Computed values

crystal; symmetry; system; theory; remark; result
amorphous InGaZnO4 (a-InGaZnO4); -; "O atom (of a hydroxyl; neighbours Ga at 1.96 Å (which has 5 O), Zn at 2.07 Å (5 O), In at 2.55 Å (5 O); H at 1.000 Å; 1.0 Å from the defect) at interstitial H (charge -1; as a hydroxyl; nearest metals Ga at 2.6 Å, Zn at 2.6 Å, Zn at 2.8 Å, In at 2.9 Å and In at 3.1 Å)"; LAK on r²SCAN geometries; "such values missed their lab check; a learned potential made the glass; metals trap two of the electrons, and in HSE06 such forms are almost never as stable as charge +1"; "C_Q(¹⁷O) -4.41 MHz; EFG asymmetry parameter η 0.67"
beta-trisilicon tetranitride; -; Fe in an interstitial position (Fe_i), charge 0, spin 1, about S6 symmetry, nucleus: Si with 4 N at 1.73 to 1.74 Å, 5.76 Å from the atom with the most spin, mean of 6 alike; PBEsol on HSE06 geometries; the isotropic part lacks core polarization; "Si-29 contact hyperfine constant 0.65 MHz; ²⁹Si anisotropic HFCC A_aniso (A∥ = A_iso + 2A_aniso) -0.09 MHz"
amorphous In-Ga-Zn oxide (In:Ga:Zn = 1:3:6); -; "O atom (bonded to 1 Ga and 3 Zn; 3.18 Å from the defect) at an O vacancy holding one H (charge +1; as H on metal; the missing O was bonded to 1 Ga and 3 Zn; nearest metals Ga at 1.7 Å, Zn at 2.1 Å, Zn at 2.4 Å, Zn at 2.8 Å and Zn at 3.3 Å)"; DFT (r2SCAN); "such values missed their lab check; a learned potential made the glass"; "C_Q(¹⁷O) -3.13 MHz; EFG asymmetry parameter η 0.73"
gaseous W(CO)2; -; name: dicarbonyltungsten; ωB97M-V//ωB97X-D3(BJ); "not checked against measurements; spin-contaminated"; "VEA 1.52 eV; adiabatic electron affinity 1.56 eV; negative-ion vertical detachment energy 1.60 eV"
isolated Ru adatom on Mo(110) under 3% biaxial tensile strain; -; -; RPBE; the same calculation in r2SCAN+rVV10 missed its lab check on metal adatoms; adatom binding energy relative to the free atom (negative = bound) -5.816 eV
the gas-phase ion-pair formation e⁻ + YFCl2 → YFCl⁺ + Cl⁻ + e⁻; -; -; CCSD(T)//ωB97X-D3(BJ); not checked against measurements; thermodynamic threshold (T = 0 K) 8.33 eV
bare RuAl(110); -; C atom (bonded to H and 2 C, and to Ru of the surface) of intact adsorbed Ru(EtCp)2, coverage 1.00 per nm²; r²SCAN+rVV10; "partly dissociated, with a bond stretched by over 18%; at best metastable, as a reacted form is lower"; "bond distance R(C–H) 1.10 angstrom; minimum bond distance r_min(C–C) 1.43 angstrom; maximum C–C bond length 1.46 angstrom; r(C_ads–Ru_surf) 2.14 angstrom; vertical distance above the highest heavy atom of the adsorbate-free surface 2.0 angstrom"
gas-phase dissociative ionization e⁻ + Si(nPr)(OMe) → Si(nPr) + OCH3⁺ (rearranged) + 2 e⁻; -; -; CCSD(T)//ωB97X-D3(BJ); not checked against measurements; thermodynamic threshold (T = 0 K) 11.87 eV
otherwise bare Ge(001)-(2×1) strained −1.5% in plane; -; reaction H* + H* → H2(g) (recombinative desorption) at the two atoms of one dimer (Ge-H and Ge-H), 2.48 nm² simulation cell; r²SCAN+rVV10; "not checked against measurements; other bonds change too; the surface rearranged as it relaxed"; "ΔE_rxn (separated products) 1.22 eV; E_rxn, adsorbed final state, no desorption 1.15 eV; energy needed to release the adsorbed product into the gas phase 0.07 eV"
atomic H adsorbed on GaN(10-10), with one NH2 on each top Ga and one H on each top N; -; coverage of 1.01 × 10¹⁴ cm⁻²; rev-vdW-DF2//r²SCAN+rVV10; "not checked against measurements; a self-trapped state could be lower; the gap nearly closes, so it's sensitive to the cell and method"; "adsorption energy E_ads (negative = exothermic) -1.53 eV; adsorption energy E_ads, with ½ E(H2) as the adsorbate reference 0.90 eV"
baddeleyite-type hafnium dioxide; -; Mo in an interstitial position (Mo_i), charge +3, spin 1/2, about C1 symmetry, nucleus: Hf with 7 O at 2.06 to 2.21 Å, 2.89 Å from the atom with the most spin; PBEsol on HSE06 geometries; -; integrated spin magnetization in the atom's Voronoi volume 0.060 electrons
alpha-Al2O3; -; Bi replacing Al; hybrid DFT (HSE06); -; "nearest-neighbor Bi-O distance (charge state +2) 1.99 angstrom; Bi displacement from the ideal lattice site, charge state +2 0.07 angstrom; nearest-neighbor Bi-O distance (charge state +1) 2.06 angstrom; Bi displacement from the ideal lattice site, charge state +1 0.23 angstrom; nearest-neighbor Bi-O distance (charge state 0) 2.13 angstrom; Bi displacement from the ideal lattice site, charge state 0 0.35 angstrom"
lanthanum palladium antimonide LaPdSb2; #129; r2SCAN-optimized geometry; hybrid DFT (HSE06); without dispersion, so weakly bound layers or chains may lie too far apart; vF (Fermi-surface average) 6.42 ×10⁵ m/s
half-slipped configuration for 1/6[11-2] slip on (111) in a random fcc Au0.917Pt0.083 alloy; -; segregation not included; RPBE on r²SCAN geometries; not checked against measurements; gamma-surface energy (GSFE) 80.5 mJ/m²
Mg-Rh compound Mg2Rh; #139; r2SCAN-optimized geometry; r²SCAN+SOC; -; "a-axis ρ₀λ figure of merit in the constant-mean-free-path approximation 15.0 ×10⁻¹⁶ Ω m²; (ρ₀λ)_c, constant mean free path 10.8 ×10⁻¹⁶ Ω m²; resistivity scaling figure of merit ρλ (constant-λ approximation, from orientation-averaged σ) 13.2 ×10⁻¹⁶ Ω m²"
amorphous SiO2 with 4.1 OH per nm²; -; "reaction O-[C3H9Si]* + MoF6 → O-MoF5* + [C3H9Si]F at a full inhibitor layer of (dimethylamino)trimethylsilane (bound by SiMe3(NMe2) + H* → SiC3H9* + C2H7N; 2.8 per nm²), less one molecule per cell,, 1.45 nm² cell"; r²SCAN+rVV10; "an unconfirmed saddle; one patch of a glass that a learned potential made; the slab has a lower form"; "Bader charge of the reacting O atom at the transition state -1.47 e; Bader charge of the reacting Si atom at the transition state 2.98 e; Bader charge of the reacting Mo atom at the transition state 3.17 e; Bader charge of the reacting F atom at the transition state -0.72 e"
Co-doped antipolar orthorhombic Pbca Hf0.5Zr0.5O2 with 6.25% Co on the cation sites and 3.12% charge-compensating O vacancies on the O sites; -; stress-free, Hf15Zr15Co2O62 SQS supercell, one configuration; DFT (LDA); not checked against measurements; "shortest edge length of the pseudo-cubic unit cell 4.955 angstrom; median of the three pseudocubic lattice parameters 5.031 angstrom; longest pseudocubic lattice constant 5.179 angstrom"
a-In–Ga–Zn–O with cation ratio In:Ga:Zn = 5:1:6; -; "O atom (bonded to 1 In, 1 Ga and 2 Zn; 2.72 Å from the defect) at an O vacancy holding one H (charge -1; as H on metal; the missing O was bonded to 2 In and 2 Zn; nearest metals Zn at 2.0 Å, Zn at 2.1 Å, In at 2.1 Å, In at 2.3 Å and In at 3.7 Å)"; DFT (r2SCAN); "not checked against measurements; a learned potential made the glass; metals trap two of the electrons, and in HSE06 such forms are almost never as stable as charge +1; includes a lasting rearrangement of the glass; without the cell's charged background, about 0.2 eV higher per unit of positive charge; with the core hole its sign may differ"; "ΔEB(O 1s, initial state) with respect to the pristine-film O average 0.52 eV; initial-state chemical shift of the O 1s XPS binding energy from the same atom's defect-free value -0.03 eV"
CH4 on CH3-covered, Al-terminated θ-CuAl2(001) (CH3 coverage 8.2 nm⁻²); -; periodic surface cell of 1.46 square nanometres; r²SCAN+rVV10//rev-vdW-DF2; the same calculation in rev-vdW-DF2 missed its lab check on clean surfaces; "E_ads (negative if bound) -0.13 eV; coverage-induced change in adsorption energy from the clean surface (positive if weaker) -0.01 eV"
gas-phase dissociative electron attachment e⁻ + iBu → CH3CH(CH)CH3 + H⁻; -; parent molecule: isobutyl radical; B2GP-PLYP-D3(BJ)//ωB97X-D3(BJ); not checked against measurements; thermodynamic threshold (T = 0 K) 4.03 eV
zircon-type ZrSiO4; -; substitutional Nb impurity at the Si site (NbSi); DD-RSH-CAM; "less sure for a partly filled d or f shell; this method missed its lab check"; "ε(+1/0) − Ev 5.61 eV; Ec − ε(+1/0) 2.37 eV; ε(0/-1) − Ev 6.44 eV; Ec − ε(0/-1) 1.54 eV"
the aqueous cleavage of the Ti-O bond of Ti(OH)3-OSi(OH)3 (a cluster model of a silicate of Ti) by F⁻; -; 3 further explicit waters, etchant at 1 mol/L, a path on which the metal first binds the new group; ωB97M-V/C-PCM//B3LYP-D4; "this method missed its lab check; includes the metal's uptake of water; the metal may hold too few waters; forms with a further bridge, which can be much lower, were left out"; product-complex free energy at 25 °C, referenced to the free reactants -9.6 kJ/mol
K-Zn-Bi compound K6ZnBi5; #59; r²SCAN geometry, a < c < b setting; DFT-PBEsol; "without dispersion, so weakly bound layers or chains may lie too far apart; its Fermi surface is small, so slight doping could change this greatly"; "a-axis ρ₀λ figure of merit in the constant-mean-free-path approximation 53.8 ×10⁻¹⁶ Ω m²; b-axis ρ₀λ figure of merit in the constant-mean-free-path approximation 5480 ×10⁻¹⁶ Ω m²; (ρ₀λ)_c, constant mean free path 9230 ×10⁻¹⁶ Ω m²; resistivity scaling figure of merit ρλ (constant-λ approximation, from orientation-averaged σ) 159 ×10⁻¹⁶ Ω m²"
monoclinic ZrO2; P21/c; Ru on Zr's site, net spin 2 μB at charge 0 and 1 μB at charge -1; DD-r²SCAN; such values missed their lab check; photoluminescence linewidth at 0 K for recombination of a conduction-band electron with the defect in charge state 0 0.55 eV
O vacancy with one H inside, in amorphous InZnO (cation ratio In:Zn = 1:3); -; -; HSE06 (relaxed in HSE06); "a learned potential made the glass; not checked against measurements; only 10 of 21 sites gave a value; in r2SCAN it would probably ionise first at some sites"; SD over sites of the lowest one-hop barrier, H moving among the metal atoms, q = +1 0.57 eV
B-tantalum(V) oxide; -; substitutional Br impurity at the O site (BrO), 4e Wyckoff site, 2 Ta neighbours, mean distance 1.91 Å; hybrid DFT (HSE06); -; "nearest-neighbor Br-O distance (charge state +3) 1.80 angstrom; Br displacement from the ideal lattice site, charge state +3 0.88 angstrom; nearest-neighbor Br-Ta distance (charge state +1) 2.52 angstrom; Br displacement from the ideal lattice site, charge state +1 0.62 angstrom; nearest-neighbor Br-Ta distance (charge state 0) 2.49 angstrom; Br displacement from the ideal lattice site, charge state 0 0.67 angstrom"
hydroxylated anatase TiO2(001), with 4.7 terminal OH per nm², after adsorbing 0.8 HF per nm²; -; 1.28 nm² cell; HSE06//r²SCAN+rVV10; a rebuilt layer, which a real surface needn't reach; shift of the vacuum level from the unmodified surface, relative to the potential deep in the slab -0.17 eV
isolated neutral K–Nb diatomic system; -; lowest-energy spin-unrestricted solution found; scalar-relativistic ωB97M-V; unlike r2SCAN's; "2M_S at R = 0.3 Å 4; 2M_S at R = 0.35 Å 2; 2M_S at R = 0.6 Å 0.00; 2M_S at R = 0.8 Å 0.00; 2M_S at R = 2 Å 4; 2M_S at R = 2.2 Å 4"
gas-phase reaction SiMe3(NH2) → SiMe2(NH2) + Me; -; -; PBE0-D3(BJ); -; "d(Si-C) to the leaving ligand in the reactant 1.877 angstrom; total Wiberg-Mayer bond order to the leaving ligand 0.84; k_rel (relaxed force constant) of the bond undergoing dissociation 278 N/m; Bader charge of the leaving ligand in the reactant -0.73 e; vertical bond dissociation energy, electronic energy only 418 kJ/mol"
gas-phase dissociation C6F14⁻ (much stretched) → n-C4F9 + C2F5⁻; -; parent molecule: perfluorohexane; ωB97M-V//ωB97X-D3(BJ); not checked against measurements; energy of dissociation at 0 K 1.89 eV
molybdenite (molybdenum(IV) sulfide); #194; complex of a substitutional Nb impurity at the Mo site and H in an interstitial position (Nb_Mo–H_i), 2H polytype, at the measured lattice, charge 0, Cs symmetry, local vibrational mode: the 2nd highest of 3, a bend or wag of H across its bond to S; DFT-PBEsol; the structure may be metastable in r2SCAN; harmonic wavenumber ν̃ 532 cm⁻¹
SiGe (F-43m) with C on 1.56% of the Ge sites (3.7×10²⁰ cm⁻³); -; ordered alloy, periodic array of neutral dopants, at the undoped r2SCAN lattice, no spin-orbit coupling; LAK on r²SCAN geometries; "not checked against measurements; other states lie between the host-like edges"; computed eigenvalue gap between occupied and empty bands of the doped system on the k-mesh used 0.989 eV